Compound; Space group; Theory; Remark; ω_max(Γ) [cm⁻¹]
Mn3 Rh1 S6; R-3; r2SCAN; without LO-TO splitting; 348
F2 Mn1 O6 S2; P-3; r2SCAN+U+rVV10; without LO-TO splitting; 1247
Co5 Ni1 O12; P-1; r2SCAN+U+rVV10; without LO-TO splitting; 643
Ba3 O9 Te2 Zn1; P-3m1; r2SCAN; "has imaginary modes; without LO-TO splitting"; 660